An O atom (bonded to 1 In, 1 Ga and 1 Zn at 1.83 to 2.12 Å) in amorphous InGaZnO4 (defect-free, quenched sample 7) was studied in HSE06 on r²SCAN geometries (remark: such values missed their lab check; a learned potential made the glass), where its ¹⁷O quadrupole coupling C_Q (eQV_zz/h) equals 5.45 MHz.